Simulation summary

PBE gives PtPd2NiSi2Ge2 [Pm] (remark: doubtful: it includes the strain energy of another functional's geometry) an energy of mixing from PtPd2NiGe4 and PtPd2NiSi4 in the Pm structure of 8.237 meV/atom.